- a single Co adatom on Cu(100) with a quarter monolayer of C: RPBE (remark: not checked against measurements; the added element's arrangement is assumed) activation energy for adatom hopping along the easiest direction 0.508 eV
- ordered Hf<sub>0.5</sub>Zr<sub>0.5</sub>O<sub>2</sub> (space group #7), C atom occupying an O lattice site next to a Ti atom occupying a Hf lattice site (C<sub>O</sub>–Ti<sub>Hf</sub>), polar orthorhombic phase, Hf and Zr in alternate (001) planes, charge -1, spin 1/2, on the O site with 2 Hf and 1 Zr at a mean 2.11 Å, about C1 symmetry, nucleus: O with 1 Hf at 2.07 Å, 2 Zr at 2.08 to 2.19 Å and 1 Ti at 2.42 Å, 2.79 Å from the atom with the most spin: DD-PBE0 on HSE06 geometries (remark: this charge is never the stable one) isotropic hyperfine parameter a for ¹⁷O -20.0 MHz, ¹⁷O anisotropic HFCC A<sub>aniso</sub> (A∥ = A<sub>iso</sub> + 2A_aniso) -4.63 MHz, ¹⁷O nuclear quadrupole coupling e²Qq/h -1.38 MHz, net spin within the atom's Voronoi cell 0.034 electrons
- clean Co(0001) surface, C atom (bonded to H and 2 C, and to 2 Co of the surface; one of 2 alike) of intact adsorbed (benzene)(1,3-cyclohexadiene)ruthenium, coverage 1.19 per nm²: RPBE ΔSCF on r²SCAN+rVV10 geometries (remark: its lab check passed, but had no case like this; partly dissociated, with a bond stretched by over 18%) C 1s core-level binding energy relative to E<sub>F</sub> (calibrated against one experimental peak) 284.13 eV
- F/Al(110) at a coverage of 8.9 atoms/nm², recoil ejection of F from the surface, kick along the outward normal to the F atom, which has 1 F-Al bond to the surface and is outermost, 0.90 nm² cell at 0 K: RPBE on r²SCAN geometries (remark: the same calculation in r2SCAN missed its lab check on differences between elements' cohesive energies) energy cost of removing a neutral fluorine atom with all atomic positions fixed 6.82 eV
- the reaction SiH2Cl2* → SiH2Cl* + Cl* on Si-terminated IrSi(011) (axes b < a < c) precovered with 7.6 Si per nm², 1.57 nm² cell: r²SCAN+rVV10//rev-vdW-DF2 (remark: the same calculation in rev-vdW-DF2 missed its lab check on clean surfaces' barriers; the clean surface's value is doubtful; it binds differently on the clean surface) TS energy shift, covered minus clean surface, gas-referenced 0.49 eV
- Mo(110)/w-Al<sub>0.67</sub>Sc<sub>0.33</sub>N(0001)/Mo(110) capacitor in short circuit, 8 cation planes thick, ordered alloy with zigzag chains of the rarer cation, bcc Mo strained to fit the film, abrupt single-domain model, with W in place of the metal of the electrode's first plane at its top interface, at the bottom electrode: LDA on r²SCAN+rVV10 geometries (remark: the same calculation in r2SCAN+rVV10 missed its lab check; includes any change in the interface's bonding) change in the interfacial barrier E<sub>C</sub> − E<sub>F</sub> on ferroelectric switching (P away from minus toward the electrode) -0.30 eV
- the aqueous cleavage of the Ti-N bond of Ti(OH)3-NHTi(OH)3 (a cluster model of the oxidised surface of a nitride of Ti) by H2O2 (keeping its O-O bond), 3 further explicit waters, etchant at 1 mol/L, a path on which the metal first binds the new group: LC-ωPBE-D3(BJ)/SMD//B3LYP-D4 (remark: this method missed its lab check; includes the metal's uptake of water; the metal may hold too few waters; forms with a further bridge, which can be much lower, were left out) free energy of the pre-reaction complex with respect to the isolated reactants at 25 °C -15.7 kJ mol⁻¹, Gibbs free energy of the first transition state (Ti-O bond formation) relative to the separated reactants at 25 °C -17.4 kJ mol⁻¹, ΔG(INT1) at 25 °C relative to separated reactants (scissile bond intact, incoming non-water ligand coordinated to the metal) -20.2 kJ mol⁻¹, relative free energy of the second transition structure (H transfer) at 25 °C, with the sum of the isolated reactants set to zero -12.9 kJ mol⁻¹, Gibbs free energy of the second intermediate (bond intact, new non-water ligand on the metal) relative to the separated reactants at 25 °C -36.2 kJ mol⁻¹, TS3 free energy referenced to the free reactants (H transfer, 25 °C) -33.6 kJ mol⁻¹
- polar Pca2₁ HfO<sub>2</sub> containing Ca on 6.25% of cation sites together with compensating O-site vacancies on 3.12% of O sites, (001) film at 0% biaxial strain, one quasi-random Hf30Ca2O62 cell, lowest unconstrained path found for polarization reversal in 32 formula units: r²SCAN+rVV10 (remark: not checked against measurements; the path passes a structure below both polar states) barrier height for polarization switching 31.0 meV per formula unit